formula & symmetry & system & functional & E$_{vac}$ − E$_{VBM}$ [eV] \\
\hline
ZrSnO$_4$(100) surface & I$\bar{4}$m2, no. 119 & 7.9 Å film & DFT-HSE06 & 7.9 \\
LiCl(110) surface & P4$_2$/mnm, no. 136 & 11.6 Å film & DFT-HSE06 & 6.8 \\